compound; symmetry; system; functional; remark; result
an N vacancy near the interface of SiO2 on Si3N4 (model 2); -; 2.2 Å into the amorphous Si3N4 from interface 2, at a site bonded to 3 Si; hybrid DFT (HSE06); "one site in one model; the glass itself may hold the carrier; the defect moves or rebonds away from this site; this method missed its lab check"; "Fermi level above the amorphous Si3N4 VBM at which charge states -1 and -3 have equal formation energy 4.28 eV; E_CBM(a-Si3N4) − ε(-1/-3) 0.16 eV; Fermi level above the amorphous SiO2 VBM at which charge states -1 and -3 have equal formation energy 6.90 eV; E_CBM(a-SiO2) − ε(-1/-3) 0.57 eV"
activated complex in the gas-phase protolytic reaction between W(CH3)6 and N2H4 that yields W(NH2NH)(CH3)5 and CH4; -; on the S = 0 spin surface; ωB97X-D3(BJ); -; "magnitude of the imaginary wavenumber 1216 cm-1; W–H bond length (additional bond between the reactants) 2.00 Å; Mayer bond index of the additional W–H bond joining the two reactants 0.18; Hirshfeld partial charge summed over the first reactant's atoms -0.28 e"
borosilicate glass with four B to 15 Si (modelled as Si30B8O72); -; reaction Si-O + NH3 → Si-NH2 + H-O of one molecule with one Si-O bond, at one 1.63 Å bond picked for a low transition state and for a low product, with the attacked Si bonded to 4 O, and the leaving O to 1 B and 1 Si at an angle of 137° to the bond, with the molecule beside it, before it reacts; r2SCAN+rVV10; the glass is a bond-switching model; "q_Bader(attacked Si) 3.26 e; net Bader charge on the departing O -1.62 e; Bader charge of the molecule-derived N -1.39 e; Bader charge of the transferred hydrogen 0.48 e"
bare Mo(110); -; "F atom (bonded to C, and to Mo of the surface; one of 2 alike) of intact adsorbed CF2, coverage 0.89 per nm²"; r2SCAN on r2SCAN+rVV10 geometries; at best metastable, as a reacted form is lower; "ground-state partial charge on F from Bader analysis -0.67 e; final-state partial charge on F from Bader analysis, including the charge of the core hole -0.01 e; Bader electrons gained by the adsorbate upon core-hole creation (overestimates the charge transfer) 0.66"
hydroxylated wurtzite ZnO(0001), with 5.6 bridging OH per nm²; -; ordered monolayer of the silanetriol C10H7F17O3Si (O-H* + R-Si(OH)3 → O-Si(OH)2R* + H2O, R = 1H,1H,2H,2H-perfluorodecyl), coverage 2.22 molecules nm⁻², 2 per surface cell; r2SCAN+rVV10 on rev-vdW-DF2 geometries; "this kind of calculation missed its lab check; the polar slab has an unscreened field; such changes were mostly too negative; the silanes aren't cross-linked; protons moved, so the layer isn't quite the equation's product; includes a rearrangement of the surface"; work function change upon coating (vacuum level shift, no band bending) 2.61 eV
bare monoclinic HfO2(001); -; O atom (bonded to C, and to 2 Hf of the surface) of intact adsorbed hexafluoroacetylacetone (enol), coverage 0.95 per nm²; r2SCAN on r2SCAN+rVV10 geometries; "the surface is metastable, as it has a lower form; at best metastable, as a reacted form is lower; a bond of the surface opens"; "ground-state partial charge on O from Bader analysis -1.27 e; final-state partial charge on O from Bader analysis, including the charge of the core hole -0.75 e; Bader electrons gained by the adsorbate upon core-hole creation (overestimates the charge transfer) 0.25"
interstitial O at the interfaces of SiO2 with both polar surfaces of 4H-SiC; -; 7.2 Å inside 4H-SiC at interface 1 with SiO2 (Si face, (0001)), bonds to 1 C plus 2 Si in the +2 charge state and to 4 Si in the -2 charge state; TASK; "one site in one model; one charge is only metastable; its depth differs with its charge; the same calculation in HSE06 missed its lab check"; "thermodynamic transition level ε(+2/+1) relative to the 4H-SiC valence band maximum -0.40 eV; thermodynamic transition level ε(+1/0) relative to the 4H-SiC valence band maximum -0.15 eV"
near-interface V_O, SiO2 on Si-strained Si0.75Ge0.25(001); -; a-SiO2, distance to interface 1: 4.2 Å, site coordination: 2 Si, EF = E_VBM(Si0.75Ge0.25), reference: O2 molecule; DFT (r2SCAN); "one site in one model; not checked against measurements"; formation energy, charge state 0 5.52 eV
amorphous ZnSnO3 network; -; reaction Zn-O + H2 → Zn-H + H-O of one molecule with one Zn-O bond, one typical site with d(Zn–O) = 1.99 Å, CN(attacked Zn) = 4 O, CN(leaving O) = 4 Zn, ∠Zn–O–Zn = 90°, 109° and 113° to this bond; rev-vdW-DF2 on r2SCAN+rVV10 geometries; "the same calculation in r2SCAN+rVV10 missed its lab check on reaction energies; a learned potential made the glass; other bonds change too; the search is unsure in glasses with a metal; reducing the cations instead may be far more favourable"; product-state energy with the free molecule plus empty glass as the zero of energy (negative = more stable) 0.89 eV
wurtzite GaN with Zn on 16.7% of the cation sites and Zr on 16.7% of the cation sites; -; (0001) film at +2% biaxial strain, one quasi-random Ga32Zn8Zr8N48 cell, lowest unconstrained path found for polarization reversal in 48 formula units; DFT (r2SCAN); not checked against measurements; transition-state energy for polarization switching, relative to the initial polar state 78.5 meV per formula unit
defect complex of C_O and H near the interface of amorphous SiO2 on amorphous InGaZnO4; -; within non-crystalline InGaZnO4, 6.4 Å from interface no. 2; hybrid DFT (HSE06); "one site in one model; its depth differs with its charge"; "net spin polarization N↑ − N↓ in charge state +4 1 μ_B; Hirshfeld spin population of the most spin-polarized atom, Ga, charge state +4 0.39 μ_B"
a-In-Ga-O (cation ratio In:Ga = 1:5); -; "O atom (neighbours Ga at 1.85 Å (which has 4 O), Ga at 1.89 Å (4 O), Ga at 1.94 Å (3 O); 3.32 Å from the defect) at an O vacancy with one H 2.1 Å away (charge 0; as H on metal; the missing O was bonded to 3 Ga; the metals nearest to the vacant site are Ga at 1.7 Å, Ga at 2.2 Å, Ga at 2.4 Å, Ga at 3.2 Å and Ga at 3.4 Å)"; HSE06 on r2SCAN geometries; "a learned potential made the glass; this form is never the stable one in HSE06"; "integrated s spin density within the atom's PAW sphere 0.010 electrons; p-projected spin density integrated over the atomic PAW sphere 0.049 electrons"
pristine (-111) facet of m-ZrO2; -; "C atom (bonded to 3 H and C; one of 6 alike) of intact adsorbed SiH2(NHtBu)2, adsorbed at a surface density of 0.75 × 10¹⁴ per cm²"; PBEsol ΔSCF on r2SCAN+rVV10 geometries; not checked against measurements; core-level C 1s binding-energy shift (relative to C bonded to 3 H and C in gaseous SiH2(NHtBu)2) -0.36 eV
tungsten hemicarbide; P-31m, #162; sodium diffusion via vacancies, on the W sublattice, in a pair with one W vacancy; RPBE on r2SCAN geometries; not checked against measurements; binding energy of the solute–vacancy pair (positive values mean binding) 0.42 eV
substitutional Ga on the Zr site in amorphous ZrB2; -; arithmetic mean over sites; PBEsol on r2SCAN geometries; "not checked against measurements; a learned potential made the glass; some hops differ from the host atom's; sites were chosen for an easy hop of the host's atom"; energy gained on bringing a Zr vacancy from far away to a neighbouring site 0.23 eV
bare Ru(0001); -; band of the antisymmetric Ti-Cl stretch of Cl bonded to Ru and Ti (one mode per cell) at the reacting site before the step TiCl3* → TiCl2* + Cl* (earlier: TiCl4 dissociates at its bond to Cl), 1.0 nm² cell; DFT (PBEsol); -; mean internuclear distance r of the bonds taking part in the stretch 2.306 Å
a-In-Ga-O (cation ratio In:Ga = 2:1); -; "O atom (bonded to 2 In and 1 Ga; 3.35 Å from the defect) at interstitial H (charge -1; as H on metal; nearest metals In at 1.8 Å, In at 2.0 Å, In at 3.0 Å, In at 3.4 Å and Ga at 3.5 Å)"; DFT (r2SCAN); "not checked against measurements; a learned potential made the glass; usually not the lowest form at this charge; includes a lasting rearrangement of the glass; without the cell's charged background, about 0.2 eV higher per unit of positive charge; with the core hole its sign may differ"; "initial-state oxygen 1s core-electron binding energy minus its mean value in the film without defects -0.31 eV; O 1s BE shift (initial state only, same atom, defective minus pristine) 0.03 eV"
α-dibismuth triselenide; -; interstitial argon (Ar_i); r2SCAN+rVV10 with HSE06 band edges; "the carriers may be the host's own; a charge may not be stable; a lower state may be missing; the guest may have taken a host atom's site; spin-orbit coupling matters here, and is left out; this method missed its lab check"; "(+2/0) transition level above the valence band 0.04 eV; (+2/0) transition level below the conduction band 0.77 eV"
bixbyite In2O3; Ia-3; Ag on In's site, on the In site with 6 O neighbours at a mean 2.19 Å, net spin 0 μB at charge 0 and 1 μB at charge -1; hybrid DFT (HSE06); "the host also self-traps holes; such values missed their lab check"; free-to-bound emission linewidth at 0 K (hole capture in charge state -1) 0.46 eV
amorphous In-Ga-Zn oxide (In:Ga:Zn = 1:3:6); -; Zn atom (bonded to 4 O at 1.93 to 2.01 Å), defect-free, quenched sample 5; LAK on r2SCAN geometries; "such values missed their lab check; a learned potential made the glass"; C_Q(⁶⁷Zn) 13.6 MHz
a Si dangling bond (backed by two Si and one O) near the interface of Al2O3 on Si(001); -; 0.6 Å into the Si from interface 2, the lower (001) face of Si against Al2O3, total charge 0, reaction: Si• + HF → Si-F + H; hybrid DFT (HSE06); "one path at one site in one model; the released atom ends up bonded, not free; an end point may not be fully relaxed; more than one step, with one saddle converged; not checked against measurements"; ETS relative to neutral DB + HF(g) 1.06 eV
a-In–Ga–Zn–O with cation ratio In:Ga:Zn = 5:1:6; -; "O atom (bonded to 2 Ga and 1 Zn; 1.93 Å from the defect) at interstitial H (charge -1; as a hydroxyl; nearest metals Zn at 2.6 Å, In at 2.7 Å, Ga at 2.8 Å, In at 2.9 Å and In at 2.9 Å)"; HSE06 on r2SCAN geometries; "such values missed their lab check; a learned potential made the glass; it may ionize in a larger cell; metals trap two of the electrons, and in HSE06 such forms are almost never as stable as charge +1"; ¹⁷O NMR quadrupolar coupling parameter C_Q 5.01 MHz
reaction Cu(P(CH3)3)(acac)* → Cu(CH3C(O)CHC(CH2)O)(P(CH3)3)* + H* on Al-terminated θ-CuAl2(001) precovered with 16.4 H per nm²; -; 1.83 nm² cell, acac: acetylacetonate; harmonic transition-state theory on optB88-vdW//rev-vdW-DF2; "the same calculation in rev-vdW-DF2 missed its lab check on clean surfaces' barriers; the surface itself rearranges; the layer rearranges into a higher form than its reference, and a lower one may exist; may include a further rebuilding of the surface; a lower path, on which other bonds change too, may exist; may be too fast, as any rise to the separated fragments isn't counted"; log10 of the reactive sticking probability at 300 °C, assuming no blocking by the layer -7.6
extra H atom placed interstitially in amorphous In-Ga-Sn-Zn oxide with In:Ga:Sn:Zn = 2:1:1:2; -; sample average; HSE06 (relaxed in HSE06); "a learned potential made the glass; not checked against measurements; the RPA puts such levels lower in energy"; (+1/-1) CTL below the CBM (minimum-energy site for each charge, hydridic H only at -1) -1.07 eV